Computed values

Within MS1, Ca2 In1 La1 S1 Se3 (space group #6) is found to have a ΔH_mix relative to Ca2LaInSe4 (P2/m) and Ca2LaInS4 (P2/m) of 1.813 meV per atom.